r²SCAN with spin–orbit coupling predicts that Zr₂Co₃Ga₄ in #69 has a MAE per unit volume of 0.30 MJ/m³ and a magnetocrystalline anisotropy (MCA) of 0.082 meV per magnetic atom.
DFT (r2SCAN) gives the 197Au nuclear gamma resonance (NGR) spectrum of ZrAuGe in #62 a nuclear quadrupole splitting of Au of 1.00 mm/s, an EFG tensor eigenvalue Vzz for Au of 9.07 ×10²¹ V/m² and an asymmetry parameter η of the Au EFG tensor of 0.49.
DFT (r2SCAN) predicts that the (20-1) surface of BiO2 in C2/c (ending in half a plane of Bi over 2 O) has an occupied surface-state energy relative to the VBM of 0.35 eV, a bulk CBM minus lowest unoccupied surface-state energy of 0.69 eV and a directionally averaged tensile surface stress of -0.9 N/m.
DFT (r2SCAN) predicts that Zn₂GeSiN₄ in #4 (remark: signs depend on the cell's orientation) has a linear electro-optic coefficient r52 of -0.06 pm/V and a linear electro-optic coefficient r32 of -0.06 pm/V.
r²SCAN with spin–orbit coupling gives CrPdAu6 in P4/mmm an orbital moment of Cr for c-axis magnetisation of -0.018 μ_B and a μ_orb of Cr (spins ∥ a) of -0.016 μ_B.
DFT (r2SCAN) gives Mg₂ZnGa in #123 a Ranganathan–Ostoja-Starzewski anisotropy index of 12.
DFT (r2SCAN) gives PuNiIr in Imma an EFG tensor eigenvalue Vzz for Ir of -25.2 ×10²¹ V/m² and an asymmetry parameter η of the Ir EFG tensor of 0.33.
r²SCAN+rVV10 predicts that the 2D heterostructure ZrSeS/palladium diselenide has an interfacial dipole step ΔV of 0.086 eV.
DFT (r2SCAN) gives titanium diboride on AlGaN₂(101̄0) an interfacial energy γ of 1.73 J m⁻².
r²SCAN shifted to the HSE06 gap gives HgSbF₆ in #132 an α_dir(589 nm) of 13 per μm.
hybrid DFT (HSE06) predicts that Ca vacancy in SrCa3Ge2 in Pmc21 (site 2b at 0.5 0.18 0.67) (remark: further charges may be stable) has a (2+/2-) thermodynamic transition level above the valence band edge of 0.11 eV and a (2+/2-) thermodynamic transition level below the conduction band edge of 0.71 eV.
DFT (r2SCAN) gives the 197Au nuclear gamma resonance (NGR) spectrum of Pt₂AuIn₂ in #127 a nuclear quadrupole splitting of Au of 2.41 mm/s, an EFG tensor eigenvalue Vzz for Au of 22.8 ×10²¹ V/m² and an asymmetry parameter η of the Au EFG tensor of 0.00.